* antifluorite K₂O in Fm3̄m, #225, neutral point defect Vac_O, K-rich case, periodic cell with 48 atoms: GGA-PBE (remark: doubtful: it includes the strain energy of another functional's geometry) formation energy 1.61 eV
* TiNbRu₄Al₂ in R3̄m, #166, neutral point defect Nb_Ti, 32-atom supercell, elemental reference states: MACE-MPA-0 (machine-learned potential) formation energy 0.61 eV
* ZnI₂O₆ in P3, #143, neutral point defect Vac_I (site 2 of 2), 27-atom supercell, elemental reference states: MACE-MPA-0+D3(BJ) (machine-learned potential) formation energy 6.25 eV
* Y₃Sc₅N₈ in Pmm2, #25, neutral point defect Sc_Y (site 1 of 2), 32-atom supercell, elemental reference states: optB88-vdW (remark: doubtful: it includes the strain energy of another functional's geometry) formation energy -0.73 eV
* In₅Sn in R32, #155, neutral point defect Sn_In (next to 10 In and 2 Sn), +2% biaxial (0001) strain, 24-atom supercell, Sn-rich conditions: GGA-PBEsol formation energy 0.00 eV
* BiSb₃Te₆ in Cm, #8, neutral point defect Vac_Te (site 2 of 6), 30-atom supercell, elemental reference states: r²SCAN+D4 (remark: doubtful: it includes the strain energy of another functional's geometry) formation energy 1.69 eV
* RuIr in P-6m2, neutral Ir vacancy, 36-atom cell, Ir-rich: GGA-PBEsol formation energy 2.40 eV
* InGaAl₂O₆ in R3, #146, neutral point defect Liᵢ, 40-atom supercell, elemental reference states: MACE-MPA-0 (machine-learned potential) formation energy -0.10 eV
* Ti₃Co₃Ge₂Si in P3, #143, neutral point defect Si_Ge (next to 6 Co and 3 Ti), 27-atom supercell, elemental reference states: PET-OMat-S (machine-learned potential) formation energy -0.65 eV
* In5GaAs3Sb3 in Pm, neutral As-on-Sb antisite (site 1 of 3), 24-atom cell, from the pure elements: PW91 (remark: doubtful: it includes the strain energy of another functional's geometry) formation energy -0.53 eV
* Ge₂Sb₂Te₅ in Cm, #8, neutral point defect Vac_Sb (site 1 of 2), 36-atom supercell, elemental reference states: PET-OMat-S (machine-learned potential) formation energy 0.94 eV
* WMoS3Se in Cm, neutral Se vacancy, 36-atom cell, from the pure elements: GGA-PBE (remark: doubtful: it includes the strain energy of another functional's geometry) formation energy 2.09 eV
* TiCo₂Al in P4/mmm, #123, neutral point defect Vac_Al, 32-atom supercell, elemental reference states: GGA-PBEsol formation energy 2.81 eV
* Mg3Al2N4 in C2/c, neutral Al-on-Mg antisite (6-fold site), 36-atom cell, from the pure elements: GGA-PBE formation energy 2.06 eV
* Sc2Pt3Si2 in Pbam, neutral Pt vacancy (4-fold site), 28-atom cell, from the pure elements: PET-OMat-S (machine-learned potential) formation energy 2.67 eV
* CsCaH₃ in R3̄m, #166, neutral point defect Vac_Ca, (111) biaxial strain ε = -1% (indexed on the ordered crystal's axes), 45 atoms per cell, elemental reference states: GGA-PBE (remark: doubtful: it includes the strain energy of another functional's geometry) formation energy 6.97 eV
* Sn3Si3Ge10 in Imm2, neutral H interstitial, 32-atom cell, from the pure elements: MACE-MPA-0 (machine-learned potential) formation energy 0.83 eV
* ZrTiSi₄ in F222, #22, neutral point defect Vac_Zr, 36-atom supercell, elemental reference states: MACE-MPA-0 (machine-learned potential) formation energy 3.21 eV
* ZrSnS3Se in P3m1, neutral Se vacancy, 24-atom cell, from the pure elements: r²SCAN+D3(BJ) formation energy 1.72 eV
* BiSb3Se4Te2, neutral Sb vacancy (site 3 of 3) in a sheet, 20-atom cell, from the pure elements: DFT-LDA (remark: doubtful: it includes the strain energy of another functional's geometry) formation energy 2.62 eV
* YNbO₄ in P2/c, #13, neutral point defect Vac_Nb, 24-atom supercell, elemental reference states: SCAN (remark: doubtful: it includes the strain energy of another functional's geometry) formation energy 17.80 eV
* GeSi5N8 in Pm, neutral N vacancy (site 1 of 8), 28-atom cell, from the pure elements: GGA-PBEsol formation energy 4.46 eV
* AlB2-type ZrB₂, neutral point defect Vac_Zr, B-rich case, periodic cell with 24 atoms: r²SCAN formation energy 2.65 eV
* Mg5ZnO6 in Cm, neutral Mg vacancy (site 5 of 5), 36-atom cell, from the pure elements: SevenNet-0 (machine-learned potential) formation energy 7.19 eV